trigonal S3Sc2Y (P-3m1) by r2SCAN+SOC => ΔHf -2.19 eV atom⁻¹
NaInGeO4 (I-4) by GGA-PBEsol => static dielectric constant 6.5
cubic CaCoGaLa (F-43m) by GGA-PBEsol (remark: not the ground state) => lowest Γ-point phonon frequency excluding acoustic modes (imaginary reported as negative) 61.59 1/cm
Hf2SnO6 (P-31m) by GGA-PBEsol => calculated band gap 2.54 eV
rhombohedral SeTe2 (R3m), (0001) in-plane biaxial strain of +1.2% by r2SCAN+rVV10 => calculated Eg^dir 0.748 eV
orthorhombic N2TaTi3 (Imm2) by GGA-PBEsol => ΔHf -1.32 eV atom⁻¹
WSTe (P-6m2) by vdW-DF3-opt2 (remark: doubtful) => calculated band gap 0.00 eV
rhombohedral B3GaN3P (R3m) by GFN1-xTB (tight binding) => mh* (harmonic average over directions) 0.406 m_0, Hill shear modulus 127.5 GPa, Hill Young's modulus EH 316.7 GPa, single-crystal elastic constant C11 351.3 GPa, single-crystal elastic constant C12 116.6 GPa
monoclinic Ge4O9Zn (C2) by GGA-PBEsol => lowest Γ-point phonon frequency excluding acoustic modes (imaginary reported as negative) -78.44 1/cm, average high-frequency dielectric constant 3.989, direction-averaged n(0) 1.997
HgSb2S4 (C2/m) by BEEF-vdW => calculated band gap 1.41 eV
AlB2PAs2 (Imm2), at 15 GPa by r2SCAN50 => calculated Eg^dir 4.104 eV
tetragonal AuCuSe4SiZn (I-4) by GGA-PBEsol => atomic volume 22.0 A^3/atom